DFT results

According to r2SCAN meta-GGA, MgZn<sub>2</sub>S<sub>3</sub> (P31m, no. 157) has a formation energy of -1.21 eV per atom. At the HSE06 hybrid DFT level, CuHg<sub>2</sub>AlS<sub>4</sub> (I-42m, no. 121) shows a formation energy of -0.57 eV per atom. According to HSE06 hybrid DFT, Y<sub>2</sub>AgSi (Amm2, no. 38) has a formation energy of -0.60 eV per atom. At the r2SCAN meta-GGA level, FeRhCu<sub>4</sub> (Amm2, no. 38) shows a formation energy of 0.07 eV per atom. According to TM, CaMg<sub>2</sub>Ga<sub>2</sub> (I4/mmm, no. 139) (remark: doubtful: the cell isn't fully relaxed) has a formation energy of -0.31 eV per atom. According to r²SCAN+D3(BJ), Al<sub>4</sub>PAs<sub>2</sub>Sb (P-4m2, no. 115) has a formation energy of -0.50 eV per atom. According to OFR2, TaV<sub>3</sub>CN (Imm2, no. 44) (remark: doubtful: it includes the strain energy of another functional's geometry) has a formation energy of -0.70 eV per atom. According to AM05, MgCd<sub>3</sub>STe<sub>3</sub> (Pm, no. 6) (remark: doubtful: it includes the strain energy of another functional's geometry) has a formation energy of -0.53 eV per atom. According to WC, InPO<sub>2</sub>S<sub>2</sub> (P1, no. 1) has a formation energy of -1.17 eV per atom. According to r2SCAN meta-GGA, LiCaBr3 (R3c) has a formation energy of -2.18 eV per atom. According to MS1, BiAlSb<sub>2</sub>S<sub>6</sub> (R3m, no. 160) (remark: doubtful: it includes the strain energy of another functional's geometry) has a formation energy of -0.37 eV per atom. According to mBEEF, La<sub>2</sub>RuC (Immm, no. 71) (remark: doubtful: it includes the strain energy of another functional's geometry) has a formation energy of -0.27 eV per atom. According to DFT (PBEsol), W<sub>5</sub>MoSi<sub>2</sub> (P-4m2, no. 115) has a formation energy of -0.15 eV per atom. According to DFT (PBEsol), AgZn<sub>2</sub>AlS<sub>4</sub> (I-42m, no. 121) has a formation energy of -0.79 eV per atom. According to SOGGA, Ge<sub>3</sub>Sn<sub>2</sub>S<sub>5</sub>Se<sub>5</sub> (P3m1, no. 156) (remark: doubtful: it includes the strain energy of another functional's geometry) has a formation energy of -0.26 eV per atom. At the vdW-DF2 level, PtCuAl<sub>2</sub> (I4/mmm, no. 139) shows a formation energy of -0.58 eV per atom. According to r2SCAN meta-GGA, NaSrTeI (R3m) has a formation energy of -1.75 eV per atom. At the DFT (PBEsol) level, In<sub>2</sub>Ga<sub>3</sub>As<sub>5</sub> (Imm2, no. 44) shows a formation energy of -0.25 eV per atom. At the PET-OMat-S (machine-learned potential) level, Ru<sub>3</sub>PtNi<sub>2</sub> (P3m1, no. 156) shows a formation energy of 0.06 eV per atom. At the HSE06 hybrid DFT level, Rb<sub>2</sub>K<sub>2</sub>BeAsP (R3m, no. 160) shows a formation energy of -0.44 eV per atom. According to DFT (PBEsol), Zr<sub>4</sub>AuIn<sub>3</sub> (P4/mmm, no. 123) has a formation energy of -0.44 eV per atom. According to PET-MAD-S 1.6 (machine-learned potential), TiWCAs (P6<sub>3</sub>mc, no. 186) has a formation energy of -0.55 eV per atom. According to LAK, LiInO<sub>2</sub> (lithium indate) (R-3m, no. 166) has a formation energy of -2.03 eV per atom. At the DFT (PBEsol) level, BaHfN<sub>2</sub>O<sub>8</sub> (C2/m, no. 12) shows a formation energy of -1.41 eV per atom. According to DFT (PBEsol), RbBeP (P-6m2) has a formation energy of -0.38 eV per atom. At the PET-MAD-S 1.6 (machine-learned potential) level, TaCu5 (P-62m) shows a formation energy of 0.10 eV per atom. At the PET-MAD-S 1.6 (machine-learned potential) level, Zn3S2Se (Imm2) shows a formation energy of -0.97 eV per atom. According to r2SCAN meta-GGA, NaIn<sub>2</sub>Br<sub>3</sub> (Immm, no. 71) has a formation energy of -1.16 eV per atom. At the r2SCAN meta-GGA level, MgTaZn<sub>2</sub> (Fm-3m, no. 225) shows a formation energy of 0.22 eV per atom. At the WC level, MoGe<sub>2</sub>C<sub>3</sub> (P3m1, no. 156) shows a formation energy of 0.53 eV per atom. At the DFT-LDA level, Ta2CrCu (Fm-3m) shows a formation energy of 0.14 eV per atom. According to HSE06 hybrid DFT, FrK3I4 (Cmmm) has a formation energy of -1.68 eV per atom.